hexagonal BaCaNH (P6$_{3}$mc), -1.2% strain applied along the [0001] axis by PBEsol => volume per atom 18.6 A^3/atom
trigonal In$_{3}$GaN$_{3}$Sb (P3m1) by rev-vdW-DF2 => volume per atom 18.6 A^3/atom